Compound	Symmetry	System	Theory	Remark	Principal titanium-47 hyperfine parameter closest to zero [MHz]	⁴⁷Ti principal hyperfine coupling constant (intermediate in magnitude) [MHz]	⁴⁷Ti principal hyperfine coupling constant (largest in magnitude) [MHz]	Core correction A_1c to the isotropic ⁴⁷Ti HFCC [MHz]
AlN	-	titanium-carbon pair (Ti_Al–C_N), charge -1, spin 1/2, about Cs symmetry, nucleus: Ti with 1 C at 1.93 Å and 3 N at 2.02 to 2.10 Å, part of the defect and with the most spin	HSE	transition-metal guests' couplings missed their lab check; much of the isotropic part may be the PAW potential's error; the orbital term is left out, and may be large	22.9	25.6	70.3	52.7
4H-SiC	P63mc	Cl on C's site next to Ti on Si's site, 4H polytype, charge +2, spin 1/2, on the quasi-cubic site of C and the quasi-cubic site of Si, about Cs symmetry, nucleus: Ti with 4 C at 1.96 to 2.34 Å, 1 Cl at 2.42 Å and 1 Si at 2.62 Å, part of the defect and with the most spin	HSE	transition-metal guests' couplings missed their lab check; much of the isotropic part may be the PAW potential's error; the orbital term is left out, and may be large	23.3	23.7	60.2	43.9